r2SCAN run on Ti5Au2Si2 [Cmce] finished: number of electrons in occupied 3d states per Ti atom = 3.0, occupied Ti 3d band centre relative to EF = -1.71 eV, number of electrons in occupied 5d states per Au atom = 9.5, occupied Au 5d band centre relative to EF = -5.22 eV, number of electrons in occupied 3p states per Si atom = 3.2, occupied Si 3p band centre relative to EF = -3.43 eV